* CPb2Si (No. 160): WC electronic density of states near the Fermi level (within about 0.4 eV) 0.235 states/eV per atom